Computed values

At the r2SCAN+rVV10 level, Ba2P7Cl [P2_1/m] (at 300 K) shows a frequency below which heat is carried in 100 nm grains (50%) of 45 cm-1 and a frequency below which heat is carried in 100 nm grains (90%) of 124 cm-1.

According to r2SCAN+U, FeInF6 [P-31c] (at 300 K) has a lattice thermal conductivity within one 100 nm grain (a) of 2.7 W/(m K), a lattice thermal conductivity within one 100 nm grain (b) of 2.7 W/(m K) and a lattice thermal conductivity within one 100 nm grain (c) of 5.1 W/(m K).

At the r2SCAN meta-GGA level, CaMn2PN [Cmcm] (at 600 K) shows a lattice thermal conductivity of 5.3 W/(m K), an isotopically pure lattice thermal conductivity of 5.3 W/(m K), a lattice thermal conductivity in 100 nm grains of 4.1 W/(m K), a lattice thermal diffusivity of 1.9 mm²/s, an isochoric heat capacity of 2.73 MJ/(m³ K) and a heat capacity weighted anharmonic linewidth percent of frequency of 2.4.

At the r2SCAN and r2SCAN+rVV10 level, SrCaZnAs2 [Cmc2_1] shows a static permittivity of 16.0.

At the r2SCAN meta-GGA level, NbAs [P-6m2] shows a strongest Raman line of 265 cm-1.

At the r2SCAN meta-GGA level, BPS4 [I222] (remark: signs depend on the cell's orientation) shows a second-harmonic coefficient (d14) of -4.55 pm/V.

According to r2SCAN+rVV10, ZnInGeAs3 [Cm] (at 300 K) has a frequency below which heat is carried (50%) of 41 cm-1 and a frequency below which heat is carried (90%) of 99 cm-1.

According to r2SCAN meta-GGA, CsAlH4 [Pnma] has a rms displacement along one axis at 298 K (Cs) of 0.204 Å, a rms displacement along one axis at 298 K (Al) of 0.208 Å and a rms displacement along one axis at 298 K (H) of 0.306 Å.

According to PBEsol + SOC, Nb4GaSnC2 [P-6m2] has a plasma energy (a) of 5.5 eV and a plasma energy (c) of 2.5 eV.

According to r2SCAN meta-GGA, RbTlF4 [Pbcm] has a largest Pockels coefficient of 0.00 pm/V, a largest n3r of 0.00 pm/V and a largest n3r over the permittivity along the field of 0.00 pm/V.

At the r2SCAN meta-GGA level, CaBi(BO3)2 [R-3] (at 300 K) shows a lattice thermal conductivity within one 100 nm grain (a) of 3.1 W/(m K), a lattice thermal conductivity within one 100 nm grain (b) of 3.1 W/(m K) and a lattice thermal conductivity within one 100 nm grain (c) of 2.2 W/(m K).

According to r2SCAN meta-GGA, Ca7CuPt2O12 [C2] (at 300 K) has a frequency below which heat is carried in 100 nm grains (50%) of 70 cm-1 and a frequency below which heat is carried in 100 nm grains (90%) of 221 cm-1.

At the r2SCAN + SOC level, Zn2TiO4 [Imma] shows a undoped Seebeck coefficient (a, 900 K) of -77 μV/K, a undoped Seebeck coefficient (b, 900 K) of -686 μV/K and a undoped Seebeck coefficient (c, 900 K) of 408 μV/K.

According to HSE06 + SOC, CaRh2B2 [Fddd] has a undoped conductivity over relaxation time (a, 300 K) of 110 ×10¹⁸ per Ω m s, a undoped conductivity over relaxation time (a, 600 K) of 110 ×10¹⁸ per Ω m s, a undoped conductivity over relaxation time (a, 900 K) of 110 ×10¹⁸ per Ω m s, a undoped conductivity over relaxation time (b, 300 K) of 130 ×10¹⁸ per Ω m s, a undoped conductivity over relaxation time (b, 600 K) of 130 ×10¹⁸ per Ω m s and a undoped conductivity over relaxation time (b, 900 K) of 140 ×10¹⁸ per Ω m s.

At the HSE06 + SOC level, hole-type charge carriers in PdSeO4 [C2/c] shows a Seebeck coefficient at 900 K (doping 1e+18 per cm³) of 826 μV/K, a Seebeck coefficient at 900 K (doping 1e+19 per cm³) of 628 μV/K, a Seebeck coefficient at 900 K (doping 1e+20 per cm³) of 429 μV/K and a Seebeck coefficient at 900 K (doping 1e+21 per cm³) of 230 μV/K.

At the HSE06 + SOC level, electrons in BaSr2Ti2O7 [I4/mmm] shows a Seebeck coefficient at 600 K (doping 1e+18 per cm³) of -607 μV/K, a Seebeck coefficient at 600 K (doping 1e+19 per cm³) of -409 μV/K, a Seebeck coefficient at 600 K (doping 1e+20 per cm³) of -215 μV/K and a Seebeck coefficient at 600 K (doping 1e+21 per cm³) of -51 μV/K.